Calculations on an O atom (bonded to 2 Ga and 1 Zn; 3.63 Å from the defect) at interstitial H (charge -1; as a hydroxyl; nearest metals Ga at 2.2 Å, Ga at 2.3 Å, Ga at 2.6 Å, Zn at 2.7 Å and Ga at 2.8 Å) in non-crystalline InGaZnO<sub>4</sub> formed by cooling at 270 kelvin per picosecond with r²SCAN (remark: not checked against measurements; a learned potential made the glass; metals trap two of the electrons, and in HSE06 such forms are almost never as stable as charge +1; includes a lasting rearrangement of the glass; without the cell's charged background, about 0.2 eV higher per unit of positive charge; with the core hole its sign may differ) yield an O 1s binding energy shift in the initial-state approximation, relative to the O mean in the pristine film of 0.12 eV and an initial-state O 1s core-level shift (CLS) from the same atom's binding energy in the pristine structure of 0.36 eV.